Relaxed structures from a DFT study of a free-standing (111) film of 3 cation layers cut from polar orthorhombic (Pca21) HfO2; polar axis c, 1×2 cell, with 1 × (O²⁻ added on the positive face and O²⁻ taken off on the negative face) per 90 Å² cell

They can include metastable forms, forms that only their symmetry keeps from distorting, and reference structures, such as a clean host or a free molecule. Many lattices were held, and may come from another functional. Learned potentials proposed many of the starting structures, and made any amorphous part.

A film (24 Hf and 48 O atoms), relaxed in r2SCAN+rVV10:
72
Lattice="7.1084 0 0 7.0753 12.638 0 0 0 22.3" pbc="T T F"
O 5.911 0.208 6.993
O 3.616 2.402 7.385
O 8.836 5.54 7.359
O 4.419 6.557 7.405
O 8.84 12.24 7.361
O 7.129 8.666 7.456
O 7.438 2.371 7.923
O 5.545 3.915 7.985
O 10.191 8.903 8.011
Hf 6.855 11.502 8.012
Hf 2.113 1.484 8.215
Hf 5.409 1.744 8.199
Hf 8.647 7.504 8.211
Hf 5.298 8.149 8.154
O 12.305 10.324 8.231
Hf 3.729 4.924 8.298
Hf 7.474 4.449 8.435
Hf 10.25 10.94 8.378
O 3.762 0.231 8.947
O 6.888 6.437 8.855
O 2.183 3.638 9.246
O 8.466 10.82 9.341
O 6.496 0.174 9.471
O 9.728 6.367 9.563
O 4.746 5.236 10.051
O 4.703 2.169 10.238
O 5.193 7.982 10.169
O 8.105 8.247 10.159
O 1.763 1.263 10.292
O 7.159 4.385 10.535
O 10.755 10.719 10.46
Hf 6.882 6.679 10.934
Hf 3.612 0.382 11.02
Hf 8.844 9.829 11.121
Hf 0.19 0.104 11.34
Hf 8.833 3.203 11.269
O 6.859 10.687 11.326
Hf 5.312 3.709 11.386
Hf 10.578 6.386 11.363
Hf 12.263 9.616 11.453
O 3.299 4.355 11.804
O 6.966 2.093 11.866
O 10.434 8.485 11.912
O 9.11 11.935 12.006
O 8.496 6.229 12.083
O 12.299 12.526 12.127
O 5.489 5.814 12.29
O 3.063 1.878 12.412
O 6.467 8.249 12.364
O 8.171 3.792 13.145
O 8.61 9.699 13.164
O 11.821 10.101 13.397
O 5.311 3.469 13.466
O 0.183 0.185 13.571
O 10.48 6.541 13.577
Hf 7.073 2.234 13.984
Hf 8.715 5.508 14.052
Hf 10.332 8.6 14.093
Hf 12.456 12.02 14.107
Hf 8.826 11.433 14.196
Hf 3.496 2.233 14.329
Hf 5.029 5.471 14.253
Hf 6.832 8.716 14.266
O 10.493 12.608 14.377
O 8.449 7.602 14.691
O 5.155 7.733 14.825
O 5.388 1.376 14.901
O 3.309 4.346 14.863
O 6.887 5.322 14.93
O 6.845 10.699 14.904
O 1.64 2.004 15.038
O 9.815 10.099 15.307

A film (24 Hf and 48 O atoms), relaxed in r2SCAN+rVV10:
72
Lattice="7.1084 0 0 7.0753 12.638 0 0 0 22.1" pbc="T T F"
O 8.849 5.059 7.014
O 12.3 11.53 7.025
O 4.555 6.388 7.121
O 3.506 2.18 7.173
O 8.388 12.318 7.178
O 7.062 8.904 7.277
O 7.254 2.299 7.739
O 10.575 8.838 7.715
O 5.385 3.806 7.815
Hf 6.946 11.108 7.879
Hf 1.922 1.368 8.033
Hf 3.568 4.906 8.004
Hf 5.384 7.878 8.031
Hf 5.226 1.774 8.142
Hf 7.423 4.396 8.17
Hf 8.682 8.098 8.297
Hf 10.89 10.816 8.296
O 7.02 6.538 8.592
O 3.603 0.195 8.814
O 8.789 10.274 8.85
O 12.598 9.938 9.022
O 2.074 3.619 9.098
O 6.473 0.041 9.195
O 9.709 6.538 9.196
O 4.602 5.14 9.8
O 4.663 2.146 10.045
O 1.655 1.271 10.129
O 5.107 7.672 10.073
O 7.986 8.32 10.155
O 7.077 4.425 10.321
O 10.768 10.854 10.44
Hf 6.888 6.602 10.75
Hf 3.51 0.382 10.879
Hf 8.906 9.957 10.991
Hf 7.165 0.157 11.124
Hf 8.758 3.231 11.097
Hf 10.575 6.401 11.072
Hf 12.345 9.52 11.112
O 6.92 10.73 11.125
Hf 5.245 3.734 11.21
O 3.243 4.381 11.623
O 10.41 8.544 11.626
O 6.885 2.154 11.684
O 8.516 6.228 11.844
O 9.007 11.984 11.808
O 5.185 0 11.946
O 5.471 5.764 12.055
O 3.004 1.926 12.223
O 6.431 8.206 12.195
O 8.108 3.831 12.977
O 8.608 9.725 12.991
O 11.848 10.134 13.11
O 5.252 3.495 13.304
O 10.499 6.602 13.294
O 0.131 0.215 13.395
Hf 7.019 2.255 13.811
Hf 8.724 5.56 13.833
Hf 10.375 8.657 13.851
Hf 12.409 12.021 13.892
Hf 4.999 5.517 14.04
Hf 8.78 11.456 14.028
O 3.368 0.01 14.135
Hf 3.457 2.267 14.142
Hf 6.822 8.722 14.07
O 8.477 7.639 14.476
O 5.122 7.784 14.647
O 5.332 1.399 14.726
O 3.269 4.423 14.671
O 6.867 5.432 14.684
O 6.829 10.707 14.715
O 1.601 2.042 14.857
O 9.868 10.154 15.086
